First-principles data

crystal, case, functional, remark, upper-limit estimate of log10(k∞ / s⁻¹) at T = 200 °C, upper-limit estimate of log10(k∞ / s⁻¹) at T = 300 °C, upper-limit estimate of log10(k∞ / s⁻¹) at T = 400 °C
gas-phase reaction Ru(thd)2 → Ru(thd) + thd, "thd: 2,2,6,6-tetramethyl-3,5-heptanedionato", a collision-limit estimate on ωB97M-V//PBE0-D3(BJ), not checked against measurements; a ground state's spin is unsure, -27.1, -18.5, -12.4